DFT results

Calculations on the gas-phase dissociation Mo(iPr)F5 → MoF5 + iPr with ωB97M-V//ωB97X-D3(BJ) (remark: not checked against measurements) yield a BDE at 0 K of 0.98 eV.